First-principles data

| Formula | Space group | Method | Result |
|---|---|---|---|
| Pr2Pd3P4 | P-4m2 | r²SCAN | volumetric mass density 7.20 g cm⁻³; energy above the convex hull of competing phases 24 meV/atom; Fermi-level density of states 0.31 per eV per atom |
| CaPt3Al2 | P6/mmm | r²SCAN | E_f -1.12 eV atom⁻¹ |